First-principles data

Formula	System	Method	Remark	Result
single Ag atom on unsupported monolayer hexagonal BN with one B vacancy at 4% equibiaxial tensile strain	adsorption geometry, 71-atom sheet under periodic boundary conditions	r2SCAN+rVV10	-	HOMO level, with the atom-side vacuum level as zero -5.84 eV; E_LUMO vs. vacuum level on the side with the atom -4.31 eV
one Ni atom on free-standing monolayer 1H-MoS2 with two neighbouring S vacancies in the upper face	where it lands from above, in a periodic sheet of 79 atoms	HSE06+rVV10 on r2SCAN+rVV10 geometries	-	HOMO level, with the atom-side vacuum level as zero -6.22 eV; E_LUMO vs. vacuum level on the side with the atom -4.69 eV
single Na atom on freestanding monolayer 1H-WSe2 with an O_Se substitutional defect in the upper face	adsorbed from above, 81-atom sheet supercell	HSE06+rVV10 on r2SCAN+rVV10 geometries	the spin state depends on the k-mesh	HOMO level, with the atom-side vacuum level as zero -3.35 eV; E_LUMO vs. vacuum level on the side with the atom -3.09 eV
single Cr atom on freestanding monolayer 1H-MoSe2 with an O_Se substitutional defect in the upper face	adsorbed from above, 81-atom sheet supercell	r2SCAN+rVV10	-	HOMO level, with the atom-side vacuum level as zero -4.21 eV; E_LUMO vs. vacuum level on the side with the atom -4.03 eV
one Al atom on free-standing monolayer h-BN with a single B vacancy, at 4% biaxial tension	where it lands, in a periodic sheet of 71 atoms	HSE06+rVV10 on r2SCAN+rVV10 geometries	-	HOMO level, with the atom-side vacuum level as zero -6.66 eV; E_LUMO vs. vacuum level on the side with the atom -1.17 eV
single Pb atom on a freestanding h-BN monolayer with a tetravacancy made by removing one nitrogen atom and its three nearest neighbours	adsorption geometry, 68-atom sheet under periodic boundary conditions	HSE06+rVV10 on r2SCAN+rVV10 geometries	-	HOMO level, with the atom-side vacuum level as zero -6.32 eV; E_LUMO vs. vacuum level on the side with the atom -4.39 eV
one Ti atom on free-standing monolayer 1H-MoSe2 with a vacancy of one Mo and three of its Se neighbours (cut from the upper face)	where it lands from above, in a periodic sheet of 77 atoms	HSE06+rVV10 on r2SCAN+rVV10 geometries	-	HOMO level, with the atom-side vacuum level as zero -5.74 eV; E_LUMO vs. vacuum level on the side with the atom -4.72 eV
single Re atom on freestanding monolayer h-BN with one B vacancy	adsorption geometry, 71-atom sheet under periodic boundary conditions	HSE06+rVV10 on r2SCAN+rVV10 geometries	-	HOMO level, with the atom-side vacuum level as zero -4.18 eV; E_LUMO vs. vacuum level on the side with the atom -2.23 eV
single Ir atom on unsupported 1H-phase MoS2 monolayer with a pore left by removing one Mo and its full shell of six S	adsorption geometry, 74-atom sheet under periodic boundary conditions	r2SCAN+rVV10	-	HOMO level, with the atom-side vacuum level as zero -5.81 eV; E_LUMO vs. vacuum level on the side with the atom -5.64 eV
one Pb atom on a perfect InSe monolayer without a substrate	adsorption geometry, 64-atom sheet under periodic boundary conditions	r2SCAN+rVV10	-	HOMO level, with the atom-side vacuum level as zero -4.85 eV; E_LUMO vs. vacuum level on the side with the atom -3.72 eV
one cobalt atom on an unsupported hexagonal BN monolayer with a 21.8° tilt boundary of five- and seven-membered rings, with N-N bonds	adsorbed from above, 96-atom sheet supercell	r2SCAN+rVV10	the cell has a second, opposite boundary	HOMO level, with the atom-side vacuum level as zero -3.94 eV; E_LUMO vs. vacuum level on the side with the atom -2.29 eV
one Zr atom on free-standing monolayer 1H-MoSe2 with two Se vacancies, one in each face and as close as they can be	where it lands, in a periodic sheet of 79 atoms	r2SCAN+rVV10	-	HOMO level, with the atom-side vacuum level as zero -5.09 eV; E_LUMO vs. vacuum level on the side with the atom -4.03 eV
one Zr atom on suspended single-layer 1T-HfS2 with a closest-spaced pair of V_S, one per face	adsorption geometry, 46-atom sheet under periodic boundary conditions	r2SCAN+rVV10	-	HOMO level, with the atom-side vacuum level as zero -5.48 eV; E_LUMO vs. vacuum level on the side with the atom -4.90 eV
isolated Al atom on a suspended pristine 1T-HfS2 monolayer	adsorption geometry, 48-atom sheet under periodic boundary conditions	r2SCAN+rVV10	the spin state depends on the k-mesh	HOMO level, with the atom-side vacuum level as zero -5.00 eV; E_LUMO vs. vacuum level on the side with the atom -4.93 eV
one cobalt atom on an unsupported 1T-phase ZrS2 monolayer with one sulfur vacancy on the upper side	adsorbed from above, 47-atom sheet supercell	r2SCAN+rVV10	the spin state depends on the k-mesh	HOMO level, with the atom-side vacuum level as zero -5.15 eV; E_LUMO vs. vacuum level on the side with the atom -5.05 eV
one Fe adatom on a free-standing one-layer h-BN sheet with a single B vacancy whose 3 rim atoms are O in place of the host atoms	adsorption geometry, 71-atom sheet under periodic boundary conditions	r2SCAN+rVV10	-	HOMO level, with the atom-side vacuum level as zero -3.15 eV; E_LUMO vs. vacuum level on the side with the atom -1.69 eV
one Ga atom on a free-standing trigonal-prismatic (1H) MoS2 monolayer missing one S atom from its upper face	adsorbed from above, 80-atom sheet supercell	HSE06+rVV10 on r2SCAN+rVV10 geometries	-	HOMO level, with the atom-side vacuum level as zero -5.77 eV; E_LUMO vs. vacuum level on the side with the atom -4.65 eV
free-standing monolayer GaSe with one Se vacancy in the upper face	in a periodic sheet of 63 atoms	r2SCAN+rVV10	-	highest filled level relative to the vacuum (upper face) -5.81 eV; lowest empty level relative to the vacuum (upper face) -3.96 eV
one Ti atom on free-standing monolayer 1T-ZrS2 with one S vacancy in the upper face	where it lands from above, in a periodic sheet of 47 atoms	HSE06+rVV10 on r2SCAN+rVV10 geometries	-	HOMO level, with the atom-side vacuum level as zero -4.95 eV; E_LUMO vs. vacuum level on the side with the atom -4.60 eV
1H-MoS2 monolayer, free-standing, with two side-by-side S vacancies in the upper S plane and one Li atom	adsorbed from above, 79-atom sheet supercell	HSE06+rVV10 on r2SCAN+rVV10 geometries	-	HOMO level, with the atom-side vacuum level as zero -5.46 eV; E_LUMO vs. vacuum level on the side with the atom -4.46 eV
single Pd atom on a freestanding h-BN monolayer with a tetravacancy made by removing one boron atom and its three nearest neighbours	adsorption geometry, 68-atom sheet under periodic boundary conditions	r2SCAN+rVV10	-	HOMO level, with the atom-side vacuum level as zero -4.76 eV; E_LUMO vs. vacuum level on the side with the atom -2.05 eV
single W atom on suspended 1H-MoS2 monolayer with three S-column vacancies surrounding a single ring	adsorption geometry, 75-atom sheet under periodic boundary conditions	HSE06+rVV10 on r2SCAN+rVV10 geometries	-	HOMO level, with the atom-side vacuum level as zero -5.90 eV; E_LUMO vs. vacuum level on the side with the atom -4.70 eV
one Ag atom on free-standing pristine monolayer 1T-ZrS2	where it lands, in a periodic sheet of 48 atoms	r2SCAN+rVV10	the spin state depends on the k-mesh	HOMO level, with the atom-side vacuum level as zero -5.01 eV; E_LUMO vs. vacuum level on the side with the atom -4.92 eV
one Al atom on free-standing monolayer 1H-MoSe2 with O in place of one Se of the upper face	where it lands from above, in a periodic sheet of 81 atoms	HSE06+rVV10 on r2SCAN+rVV10 geometries	-	HOMO level, with the atom-side vacuum level as zero -4.40 eV; E_LUMO vs. vacuum level on the side with the atom -3.91 eV